copper zinc bromide Cu₂ZnBr₄ (space group P4̄2m, No. 111) by HISS → bulk elastic modulus 24 GPa
lanthanum copper selenide LaCuSe₂ (space group C2/m, No. 12) by DFT (PBEsol) → bulk elastic modulus 56 GPa
ordered Al₀.₈In₀.₂P₀.₈Sb₀.₂ (space group I4̄, No. 82) by PET-MAD-S 1.6 (machine-learned potential) → bulk elastic modulus 68 GPa
hafnium niobium phosphide HfNbP₂ (space group R3m, No. 160) by DFT (PBEsol) → bulk elastic modulus 170 GPa
TaAgNi2 (space group I4/mmm) by MACE-MPA-0 (machine-learned potential) → bulk elastic modulus 189 GPa
MnFe₂Ru intermetallic (space group I4/mmm, No. 139) by DFT (PBEsol) → bulk elastic modulus 319 GPa
ZnSnBi₂ intermetallic (space group I4̄2d, No. 122) by PET-OMat-S (machine-learned potential) → bulk elastic modulus 35 GPa
CaLaZnIn intermetallic (space group F4̄3m, No. 216) by DFT (PBEsol) → bulk elastic modulus 47 GPa
cesium lithium rhodium chloride Cs₂LiRhCl₆ (space group P3̄m1, No. 164) by DFT (PBEsol) → bulk elastic modulus 13 GPa
Cu₂CdGeSe₂Te₂ (space group Fmm2, No. 42) by PET-MAD-S 1.6 (machine-learned potential) → bulk elastic modulus 54 GPa
Sr₂FeO₂F₂ (space group I4/mmm, No. 139) by DFT (PBEsol) → bulk elastic modulus 96 GPa
B₆PAs₃Sb₂ (space group P3m1, No. 156) by PET-OMat-S (machine-learned potential) → bulk elastic modulus 118 GPa
CoPt2Pd2 (space group I4mm) by SevenNet-l3i5 (machine-learned potential) → bulk elastic modulus 190 GPa
ordered Hf₂.₅Zr₀.₅C (space group C2/m, No. 12) by MACE-MPA-0 (machine-learned potential) → bulk elastic modulus 118 GPa
hafnium tantalum carbide Hf₃TaC₄ (space group I4/mmm, No. 139) by DFT (PBEsol) → bulk elastic modulus 274 GPa
zirconium ruthenium tantalum nitride ZrRu₂TaN₄ (space group P2/m, No. 10) by DFT (PBEsol) → bulk elastic modulus 326 GPa
hafnium zirconium arsenide Hf₂Zr₂As (space group P3̄m1, No. 164) by SevenNet-l3i5 (machine-learned potential) → bulk elastic modulus 107 GPa
Ba₂Au₃ intermetallic (space group R3̄m, No. 166) by DFT (PBEsol) → bulk elastic modulus 40 GPa
zirconium nickel silicide ZrNiSi₄ (space group R3̄m, No. 166) by PET-OMat-S (machine-learned potential) → bulk elastic modulus 121 GPa
K₂Zn₂STe₂ (space group C2/m, No. 12) by DFT (PBEsol) → bulk elastic modulus 23 GPa
ordered CdS₀.₄Se₀.₄Te₀.₂ (space group R3m, No. 160) by PET-MAD-S 1.6 (machine-learned potential) → bulk elastic modulus 67 GPa
ordered Cd₀.₅Hg₀.₂₅Zn₀.₂₅Se₀.₂₅S₀.₇₅ (space group Pmm2, No. 25) by DFT (PBEsol) → bulk elastic modulus 62 GPa
ordered Ba₀.₅Ca₀.₅CuP (space group P3̄m1, No. 164) by PET-OMat-S (machine-learned potential) → bulk elastic modulus 65 GPa
yttrium titanium lead germanide Y₄Ti₄Pb₃Ge (space group I4mm, No. 107) by PET-OMat-S (machine-learned potential) → bulk elastic modulus 71 GPa
Ba₂CdSeO₆ (space group Fm3̄m, No. 225) by PET-OMAD-S (machine-learned potential) → bulk elastic modulus 128 GPa
Fr₂AsCl₅ (space group I4mm, No. 107) by DFT (PBEsol) → bulk elastic modulus 10 GPa
Ba2Lu2Ag2SeS5 (space group Cm) by MACE-MPA-0 (machine-learned potential) → bulk elastic modulus 54 GPa
aluminum platinum silicide AlPt₂Si₂ (space group C2/m, No. 12) by MACE-MPA-0 (machine-learned potential) → bulk elastic modulus 166 GPa
Ca₃Cu₂ intermetallic (space group P3̄m1, No. 164) by DFT (PBEsol) → bulk elastic modulus 32 GPa
CaCoCu₂ intermetallic (space group R3m, No. 160) by PET-OMat-S (machine-learned potential) → bulk elastic modulus 64 GPa
B₅As₂P₃ (space group R3m, No. 160) by GFN1-xTB (tight binding) → bulk elastic modulus 161 GPa
V₂Al intermetallic (space group I4/mmm, No. 139) by DFT (PBEsol) → bulk elastic modulus 159 GPa